We ran r2SCAN+rVV10 on Pmc21 AlGaN2(010) [wurtzite (10-10)] on C2/m As2Te3(100) and found that its work of separation is 0.35 J/m², its shortest distance across is 2.70 Å and its interface dipole is 0.51 eV.
We ran r2SCAN+rVV10 on P6₃/mmc Ti₂AlN(0001) on an I4̄2d MgGeP₂(100) substrate (remark: this method failed a lab check: work of separation) and found that its work of separation is 3.27 J/m².